Computed values

We ran r2SCAN+rVV10 on ScPSe3S (P-1) and found that its volume is 24.7 Å³/atom. We ran r2SCAN meta-GGA on Cr2BaTl2O8 (R-3m) and found that its volume is 16.4 Å³/atom. When LiDyZrS4 (Imma) is calculated with r2SCAN meta-GGA, the volume is 23.2 Å³/atom. When Cu6Se2S (C2/m) is calculated with r2SCAN meta-GGA, the volume is 17.2 Å³/atom. When In2Li2Te3S (C2) is calculated with r2SCAN+rVV10, the volume is 29.8 Å³/atom. When PtIrTi2 (P4/mmm) is calculated with r2SCAN meta-GGA, the volume is 15.1 Å³/atom. When Pd3Ag2Al (Cmmm) is calculated with r2SCAN meta-GGA, the volume is 15.4 Å³/atom. We ran r2SCAN+rVV10 on C13H13NOS (Pc) and found that its volume is 9.3 Å³/atom. We ran r2SCAN+U on Np2BrF6 (C2/m) and found that its volume is 16.1 Å³/atom. We ran r2SCAN meta-GGA on HgMgLi2F8 (Cmmm) and found that its volume is 11.5 Å³/atom. When K3Fr2H5 (C2/m) is calculated with r2SCAN+rVV10, the volume is 26.7 Å³/atom. When C16H14N4S2 (Pc) is calculated with r2SCAN+rVV10, the volume is 10.1 Å³/atom.